Computed values

formula	method	Mo Hirshfeld charge (product) [e]	Si Hirshfeld charge (product) [e]
insertion channel of the gas-phase SiHCl + MoCl4 reaction leading to Mo(SiHCl2)Cl3	ωB97X-D3(BJ)	0.49	0.18